| formula | symmetry | method | mean atomic volume [Å^3/atom] |
|---|---|---|---|
| PdPt3Ge8 | Pm-3m | GGA-PBEsol | 18.0 |